According to r²SCAN+D3(BJ), Mg2ZnN2 (space group No. 12) has a conduction-band effective mass of 0.22 mₑ.

According to r2SCAN, Mg2Cd2ZnS5 (space group No. 44) has a lattice constant a of 4.017 Å, a cell parameter along the b axis of 4.019 Å, a length of lattice vector c of 28.55 Å, a D_calc of 3.596 g/cc and an average nearest-neighbor distance of 2.440 Å.